alpha-PdBi2 (C2/m), (010) surface, ending in half a plane of PdBi2 over PdBi2 / r2SCAN meta-GGA / outer atoms move out from slab middle (Pd) -0.24 Å
(011)-oriented Rb2AgVS4 surface (No. 70), outermost layer Rb, subsurface S / r2SCAN+rVV10 / outer atoms move out from slab middle (Rb) -0.21 Å
(110)-oriented Y5Mg24 surface (No. 217), outermost layer 2 Mg, subsurface YMg2 / r2SCAN meta-GGA / outer atoms move out from slab middle (Mg) -0.21 Å
(11-20)-oriented Sc6WO12 surface (No. 148), outermost layer Sc, subsurface O, O, Sc and O / r2SCAN meta-GGA / outer atoms move out from slab middle (Sc) -0.35 Å
(010)-oriented Ni5Pt surface (No. 12), outermost layer 2 Ni, subsurface NiPt / r2SCAN meta-GGA / outer atoms move out from slab middle (Ni) -0.15 Å
MgSn(BO3)2 (R-3), (10-14) surface, ending in 2 O over MgSnB2O2 / r2SCAN meta-GGA / outer atoms move out from slab middle (O) -0.01 Å
(31-1)-oriented Sr2Cu2ZrS5 surface (No. 12), outermost layer Cu, subsurface SrS / r2SCAN meta-GGA / outer atoms move out from slab middle (Cu) -0.58 Å
(001)-oriented CdIn2SnAs4 surface (No. 121), outermost layer half a plane of In, subsurface 2 As / r2SCAN+rVV10 / outer atoms move out from slab middle (In) -1.23 Å